Calculated properties

Calculations on the reaction AlCH3(g) + H* → AlH(CH3)* (insertion in a surface bond) at a surface C atom on H-covered (000-1) face of 4H-SiC (lateral cell area of 0.98 nm²) with ωB97M-V//r2SCAN+rVV10 (remark: not checked against measurements) yield an adsorption energy of the reactant before it reacts (negative values mean binding) of -0.29 eV and an energy change on going from the separated reactants to the product of -1.69 eV. Calculations on Si–O bond cleavage in Si(OH)F$_{2}$-OSiH$_{3}$ (a cluster model of SiO$_{2}$) by HF in aqueous solution (with 3 extra explicit water molecules and 1 M etchant, via an associative route) with r2SCAN-D4/SMD//B3LYP-D4 (remark: this method missed its lab check; the change with temperature is unreliable) yield a log10 of the Eyring rate constant per bond (s⁻¹) at 80 °C and 1 M etchant of 7.1. With optB88-vdW//rev-vdW-DF2, we obtain for the reaction SiCH3* + H* → CH4* + Si* on Si-terminated C54-TiSi2(111) (remark: the same calculation in rev-vdW-DF2 missed its lab check) an activation barrier with respect to the separately adsorbed reactants of 2.27 eV. With PBEsol ΔSCF on r2SCAN+rVV10 geometries, we obtain for a C atom (in a molecule with no bond to the surface; bonded to O and 2 C; one of 2 alike) of intact adsorbed hexafluoroacetylacetone (enol) on α-cristobalite SiO$_{2}$(101) slab with single (Q3) silanols at a coverage of 4.9 nm⁻² (at a coverage of 0.61/nm²) (remark: its lab check passed, but had no case like this; less sure, as electrons probably drifted into a level that the hole pulls down) a C 1s BE (vs. E$_{vac}$ of the adsorbate-free surface, one-point calibration to experiment) of 294.11 eV. With TASK, we obtain for an N dangling bond (backed by two Si) with S in place of the N near the interface of SiO2 on Si3N4 (d$_{int}$ = 6.0 Å (in a-Si$_{3}$N$_{4}$, from interface #2)) (remark: one site in one model; shallow levels aren't counted) an only stable charge state within the gap of amorphous Si$_{3}$N$_{4}$ of 0.00 e. Calculations on substitutional N at the O site in a-InGaZnO with In:Ga:Zn = 4:1:1 (O site initially coordinated by four In (2.12, 2.15, 2.17, 2.20 Å), Fermi level at the CBM, chemical potentials from ½N$_{2}$ and ½O$_{2}$) with DFT-HSE06 (remark: a learned potential made the glass; not checked against measurements, and a related check on crystals missed; a single hole may be bound too weakly; one site in one model) yield a charged-state formation energy (q = 0) of 5.11 eV. With rev-vdW-DF2, we obtain for interstitial oxygen just below the aluminum (111) surface (2.0 O nm⁻², minimum-energy site for 2.15 Å ≤ depth ≤ 4.3 Å) a greatest distance moved by a host atom of 0.17 Å and an E$_{strain}$(host) of 0.25 eV. With transition-state theory on rev-vdW-DF2//r2SCAN+rVV10, we obtain for the reaction APTES → SiC9H23NO3* (in which the surface's N-Si bond parts; APTES = (3-aminopropyl)triethoxysilane) on NH$_{2}$/NH-terminated amorphous Si$_{3}$N$_{4}$ (4.3 NH$_{2}$/nm², 4.3 NH/nm²) (surface cell area 1.16 nm², p = 10 Pa) (remark: this method missed its lab check on sticking probabilities; crowded by its periodic images; its edge-sharing tetrahedra may be unusually reactive; one patch of a glass that a learned potential made; the slab has a lower form; with estimated vibrations) an E$_{a}$(from adsorbed state, 250 °C) in the Arrhenius rate law of 1.48 eV, a log10 of the first-order rate constant for reaction of the adsorbed species, in s⁻¹, at 250 °C of 0.2 and a log10 of the one-way (forward) rate per site in s⁻¹ at 250 °C, with no reverse reaction of -5.4. Calculations on gaseous Ru(CO) (name: carbonylruthenium) with ωB97M-V//ωB97X-D3(BJ) yield a Ru 5s component of the MO hosting the attached electron after geometry relaxation of the anion of 74 %, a Ru 4d component of the MO hosting the attached electron after geometry relaxation of the anion of 24 % and a root-mean-square (RMS) radius of the orbital occupied by the extra electron in the geometry-optimized anion of 2.3 Å. With r2SCAN ΔSCF on r2SCAN+rVV10 geometries, we obtain for an N atom (bonded to 2 C and Si, and to Al of the surface) of intact adsorbed SiMe3(NMe2) on amorphous Al$_{2}$O$_{3}$ with 7.2 OH groups/nm² (at a coverage of 0.90/nm²) (remark: not checked against measurements; one small patch, and a learned potential made the glass; the surface is metastable, as it has a lower form) a N 1s CLS (reference: N bonded to 2 C and 1 Si in gaseous TMSDMA) of 1.17 eV, an initial-state contribution to the N 1s core-level shift relative to N bonded to 2 C and Si in gas-phase SiMe3(NMe2) of 2.26 eV and a ΔBE_FS(N 1s) (final-state term, vs N bonded to 2 C and Si in gas-phase Me3SiNMe2) of -1.09 eV. With B2GP-PLYP-D3(BJ)//ωB97X-D3(BJ), we obtain for the gas-phase dissociation SeCl(OEt) → SeCl + OEt (remark: not checked against measurements; a structure keeps a stray imaginary mode) a BDE at 0 K of 2.34 eV. Calculations on surface decomposition of CH$_{2}$OH* to HCHO* + H* on the Al termination of Al$_{3}$Ti(110) with r2SCAN+rVV10//rev-vdW-DF2 (remark: the same calculation in rev-vdW-DF2 missed its lab check) yield a barrier height from the adsorbed reactant to the transition state of 0.71 eV. Calculations on the unimolecular decomposition of the free BaCl cation to Cl + Ba⁺ with ωB97M-V//ωB97X-D3(BJ) (remark: not checked against measurements) yield a dissociation energy at 0 K of 4.93 eV. Calculations on a Zn atom (with a share of the trapped electrons; neighbours O at 1.90, 2.06 and 2.10 Å; nearest metal In at 2.58 Å; 5.87 Å from the defect) at an O vacancy holding one H (charge -1; as H on metal; the missing O was bonded to 1 In, 1 Ga and 1 Zn; nearest metals Ga at 2.1 Å, Zn at 2.3 Å, Zn at 3.1 Å, In at 3.4 Å and Zn at 3.5 Å) in amorphous In-Ga-Zn oxide (In:Ga:Zn = 1:3:6) with HSE06 on r2SCAN geometries (remark: such values missed their lab check; a learned potential made the glass; it may ionize in a larger cell; metals trap two of the electrons, and in HSE06 such forms are almost never as stable as charge +1; the sign means little, as η is near 1) yield a ⁶⁷Zn quadrupole coupling C_Q (eQV_zz/h) of -18.0 MHz and a η$_{Q}$ of 0.78. Calculations on an O atom (bonded to 1 In and 3 Zn; 3.71 Å from the defect) at an O vacancy (charge +2; the missing O was bonded to 1 In and 3 Zn; nearest metals In at 2.1 Å, Zn at 2.3 Å, Zn at 2.5 Å, Zn at 2.8 Å and Ga at 3.4 Å) in amorphous oxide with a metal composition of In:Ga:Zn = 1:1:2 with LAK on r2SCAN geometries (remark: such values missed their lab check; a learned potential made the glass) yield a nuclear quadrupole coupling constant C_Q of ¹⁷O of -1.87 MHz. Calculations on interstitial carbon diffusion in bixbyite indium sesquioxide [Ia-3] (path: the lowest for long-range travel, charge +4) with DFT-r2SCAN (remark: a rival form or path lies close; not checked against measurements) yield a migration barrier at a hydrostatic volumetric strain of -1.5% of 1.743 eV, a migration barrier at a hydrostatic volumetric strain of +1.5% of 1.781 eV, an E$_{m}$ at -2% biaxial (001) in-plane strain, most favourable orientation of 1.628 eV, an E$_{m}$ at +2% biaxial (001) in-plane strain, most favourable orientation of 1.625 eV, a lowest migration barrier over all orientations with uniaxial stress along [110] giving -1% strain of 1.710 eV and a lowest migration barrier over all orientations with uniaxial stress along [110] giving +1% strain of 1.750 eV. With rev-vdW-DF2, we obtain for an ordered monolayer of the amine C8H19N (R-NH2 → RNH2*, R = octyl) on clean TiN(100) surface (grafting density 4.48 molecules/nm², 2 per simulation cell) a number of gauche torsions along the tails, N$_{g}$ of 0 per cell, an average number of molecule–surface bonds of 1 per molecule and a mean bonding distance between nitrogen in the molecule and titanium in the surface of 2.32 Å. With r2SCAN-D4/SMD//B3LYP-D4 with no outer waters, we obtain for the aqueous conversion of [Al(C5H8NO4)(OH)(H2O)4]⁺ (octahedral, singlet, ligand bound by 1 carboxyl O, protonated at amine N) to [Al(C5H8NO4)(OH)(H2O)3]⁺ (octahedral, singlet, ligand bound by 2 carboxyl O, protonated at amine N) (balanced by liquid water; ligand, in any protonation state: L-glutamate) (remark: not checked against measurements) a standard Gibbs free energy change at 25 °C of 8.6 kJ/mol. With ωB97M-V//ωB97X-D3(BJ), we obtain for the gas-phase dissociation SiH3(OiPr)⁺ → SiH2(OiPr) + H⁺ (remark: not checked against measurements) a dissociation energy at 0 K of 7.71 eV. With one-shot HSE06 on r2SCAN+rVV10 orbitals and geometries, we obtain for a polar o-phase (Pca21) ZrO$_{2}$ (111) film with 5 layers of metal ions and vacuum on both sides (polarization axis c, -3% applied biaxial strain, 1 OH⁻ bound to the positively poled surface and as many H⁺ to the negatively poled one per 43 Å² cell) (remark: not checked against measurements; sensitive to the arrangement of H; the k-mesh can miss a band edge) an electron affinity from the bulk CBM at the positive polar surface of 1.71 eV and an EA (bulk band edge, negative polar face) of 1.80 eV. Calculations on a C atom (in CH3Al; bonded to 3 H and Al) of reacted AlHMe2 (split into CH4Al (on O and Ru) and CH3 (on Ru)) on 0.25 ML O(hcp)/Ru(0001)-(2×2) (at a coverage of 0.99/nm²) with r2SCAN ΔSCF on r2SCAN+rVV10 geometries (remark: its lab check passed, but had no case like this; other products may be lower; the hole is probably overscreened in this small cell) yield a C 1s core-level binding energy (CLBE, Fermi-level reference, aligned to one measured peak) of 283.73 eV. With r2SCAN on PBEsol geometries, we obtain for antisite mixing between the sublattices of vanadium trialuminide [I4/mmm] (D0₂₂ long-range order S = 0.75, where S = 1 is the ordered compound and S = 0 the random solid solution) (remark: run without spin, though such a defect may be magnetic) an approximate percentage of the projected density of states at E$_{F}$ on Al atoms of 11 % and an approximate percentage of the projected density of states at E$_{F}$ on V atoms of 89 %. Calculations on an In atom (with a share of the trapped electrons; neighbours O at 2.13, 2.20, 2.25 and 2.26 Å; nearest metal Zn at 2.61 Å; 2.6 Å from the defect) at interstitial H (charge -1; as a hydroxyl; nearest metals Zn at 2.3 Å, Ga at 2.3 Å, In at 2.6 Å, In at 2.8 Å and In at 2.8 Å) in low-density amorphous structure of InGaZnO$_{4}$ at 4.75 grams per cubic centimetre with DFT-r2SCAN (remark: not checked against measurements; a learned potential made the glass; it may ionize in a larger cell; metals trap two of the electrons, and in HSE06 such forms are almost never as stable as charge +1; includes a lasting rearrangement of the glass; without the cell's charged background, about 0.2 eV higher per unit of positive charge; with the core hole its sign may differ) yield a ΔE$_{B}$(In 1s, initial state) with respect to the pristine-film In average of -0.21 eV and an initial-state indium 1s core-electron binding energy minus that of the same atom without the defect of -0.44 eV. Calculations on the band of the antisymmetric deformation of SiH3 bonded to Si (2 modes per cell) at the reacting site after the step SiH4(g) → SiH3* + H* (at two bonded surface atoms (bare Si and bare Si)) on otherwise hydrogen-covered silicon (110) face (A$_{cell}$ = 1.3 nm²) with DFT-PBEsol (remark: not checked against measurements; the product may have lower forms) yield an infrared intensity per cell for polarization perpendicular to the surface of 3.3 km/mol.